Experimentally, PbSe (clausthalite, Fm-3m) has a formation enthalpy of -103.2 kJ/mol (298 K). At the DFT (LDA) level, PbSe (Cmcm) shows an energy of formation of -0.48 eV/atom.

According to DFT (PBEsol), FeCo₃ (Cmmm) (under biaxial strain of -1.2% in the (001) plane) (remark: doubtful) has a density of states within about 0.2 eV of the Fermi level of 0.997 states/eV per atom and a spin polarisation near the Fermi level of -63.74 %.

According to PET-OMat-S (machine-learned potential), Cr₂MnFe (P4/mmm) (remark: without LO-TO splitting) has a top optical phonon of 277 cm-1.

At the DFT (LDA) level, Zr₂CN (P4/mmm) (under biaxial strain of +3% in the (100) plane) shows a volume of 12.6 Å³/atom.

At the SevenNet-l3i5 (machine-learned potential) level, LiRu3Si2 (P6/mmm) shows an energy of formation of -0.17 eV/atom.

According to PET-MAD-S 1.6 (machine-learned potential), NbWMoSi₆ (Fmm2) has an energy of formation of -0.40 eV/atom.

According to SevenNet-0 (machine-learned potential), NaThCuS3 (Cmcm) has a lowest optical phonon at the zone centre (negative if imaginary) of 39.94 cm⁻¹.

At the GFN1-xTB (tight binding) level, ordered Al₀.₇₅In₀.₂₅P (P4̄3m) (atomic ordering with P4̄2m symmetry) shows a volume of 22.6 Å³/atom.

At the HSE06@PBE level, ordered Cd₀.₇₅Zn₀.₂₅S (Pm) (under biaxial strain of -0.5% in the (001) plane) shows a calculated smallest direct gap of 2.189 eV.

At the SevenNet-l3i5 (machine-learned potential) level, PbSO₄ (Pmn2₁) shows a shear modulus (Hill average) of 16.81 GPa and a Young's modulus (Hill average) of 42.16 GPa.

According to DFT (PBEsol), GaAlP2 (Pm) (Pm order with 56% unlike pairs) has a volume of 20.3 Å³/atom.

According to MACE-MPA-0 (machine-learned potential), Cu2InScO4 (P2/m) has an energy of formation of -1.87 eV/atom.

According to PBE0@PBE, Ba₂SrHf₃O₉ (P4/mmm) has a calculated smallest direct gap of 6.328 eV.

According to DFT (PBEsol), NiPb₃P₄ (I4̄2m) has a density of states within about 0.2 eV of the Fermi level of 0.248 states/eV per atom.

At the MACE-MPA-0 (machine-learned potential) level, IrPdSi₂ (Pmc2₁) shows a volume of 14.7 Å³/atom.

At the DFT (PBE) level, ordered Al₀.₇₅In₀.₂₅N (P4̄3m) (atomic ordering with P4̄2m symmetry) shows a calculated band gap of 2.37 eV.

According to DFT (LDA), ScLaSi2O7 (C2) (remark: doubtful) has a hole mass (harmonic mean over directions) of 1.944 m_e.

According to DFT (LDA), InGa₃P₃As (P3m1) has a volume of 21.6 Å³/atom.

At the DFT (PBE) level, Ni₃TeO₆ (R3) (under biaxial strain of +2% in the (0001) plane) shows a net moment of 0.20 μB/atom.

According to DFT (PBEsol), CaLaNi₂O₆ (Fm3̄m) has a volume of 10.5 Å³/atom.

According to PBE+D3(BJ), VWP₂Cl₂ (P6̄m2) has an energy of formation of -0.06 eV/atom.

At the DFT (LDA) level, Au₄VO₄ (I4̄2m) shows a density of states within about 0.2 eV of the Fermi level of 0.350 states/eV per atom.

According to WC, TiWCN (R3m) (external pressure of 12 GPa) has a density of states within about 0.2 eV of the Fermi level of 0.329 states/eV per atom and a mean Fermi velocity of 6.441 10⁵ m/s.

According to GFN1-xTB (tight binding), AlB₅N₆ (P6̄2m) (remark: doubtful: it relaxed to a cell whose proportions differ from the given one's by over 8%) has a volume of 10.4 Å³/atom.

At the PET-OMat-S+D3(BJ) (machine-learned potential) level, ordered Ga₀.₅Al₀.₅Bi (P4̄m2) (uniaxial strain ∥ [001]: +2%, transverse dimensions constant) shows a lowest optical phonon at the zone centre (negative if imaginary) of 34.65 cm⁻¹.

According to DFT (r2SCAN), Ag₂InSn (Cmmm) (under biaxial strain of +2% in the (010) plane) has a mean Fermi velocity of 11.43 10⁵ m/s, an energy relative to the unstrained cell of 5.240 meV/atom and a mean in-plane stress, positive in tension of 1.902 GPa.

According to Stillinger-Weber (force field), Cd4SSe2Te (P3m1) has a bulk modulus of 51 GPa.

At the DFT (r2SCAN) level, Pb₂AlNbO₆ (Pmm2) shows a density of 8.502 g/cm³, a mean distance to the nearest neighbour of 2.030 Å, a lattice constant a of 3.931 Å, a lattice constant b of 7.815 Å, a lattice constant c of 4.007 Å and a mean distance from the Al site to its 5 nearest neighbours of 1.943 Å.

At the DFT (PBE) level, a two-dimensional (2D) nanosheet of Sb₂S₃ shows an ionization energy of 5.66 eV.

At the DFT (LDA) level, VNbS₄ (P6̄m2) (remark: doubtful) shows a net moment of 0.09 μB/atom.

At the PBEsol+D3(BJ) level, LiZnF₃ (Cmcm) (external pressure of 16 GPa) shows a volume of 8.6 Å³/atom.

At the DFT (PBE) level, a two-dimensional (2D) nanosheet of GeBi₂Te₄ (-0.5% in-plane uniaxial strain perpendicular to the shortest lattice vector) (remark: doubtful) shows an electron affinity of 4.28 eV.